Computed values

Calculations on InBP2 (11-20) (R3m) (film thickness 5.4 Å) with optB86b-vdW (remark: doubtful: it includes the strain energy of another functional's geometry) yield a γ_surf of 0.34 J m⁻².

Calculations on sapphire (Al2O3) with LDA yield a calculated Eg of 5.80 eV. In experiments on it, the band gap is 8.8 eV (α, 300 K).

Calculations on K3ZnHg2Sb3 (R32) with revPBE+D3(BJ) yield a formation energy of -0.29 eV atom⁻¹.

With MACE-MPA-0 (machine-learned potential), we obtain for rock-salt ScN (001) (film thickness 11.3 Å) a γ_surf of 1.40 J m⁻².

With PBE+D3, we obtain for S substituting for Cl in Na3OCl (Pm-3m) (1 in 8) a net μ_spin per cell of 1 Bohr magnetons and a maximum local spin moment of 0.203 Bohr magnetons.

Calculations on a neutral La vacancy (5-fold site) in a sheet of La2C2IBr (24-site supercell) with LDA (remark: doubtful) yield an E_vac − EF of 4.95 eV.

Calculations on a neutral Hf vacancy (site 2 of 2) in ordered Hf0.75Zr0.25O2 (I-42m) (24-atom supercell, elemental reference states) with PBEsol (remark: doubtful) yield an energy of formation of 17.10 eV.

Calculations on a neutral Li-on-Al antisite in Li3GaAl2O6 (C2/m) (36-site supercell) with PBEsol yield a calculated maximum gap around the Fermi energy of 4.965 eV and a calculated energy gap between occupied and unoccupied states of 0.000 eV.

Calculations on Si-site Ga in hexagonal TaSi2 (doped with 16.7% gallium) with PBEsol yield a D(E) averaged from about 0.4 eV below to about 0.4 eV above EF of 0.250 states/eV per atom.

With revPBE+D3(BJ), we obtain for Ga2CS (R3m) a hole conductivity effective mass (directional harmonic mean) of 0.295 mₑ.

Calculations on chalcostibite CuSbS2 (100) (film thickness 6.0 Å) with LDA+U (remark: doubtful: it includes the strain energy of another functional's geometry) yield a γ_surf of 0.57 J m⁻².

Calculations on Al3GaSb2As2 (Cmm2) with revPBE yield a hole conductivity effective mass (directional harmonic mean) of 0.126 mₑ and a mixing energy relative to Al3GaSb4 and Al3GaAs4 in the P-43m structure of 31.64 meV per atom.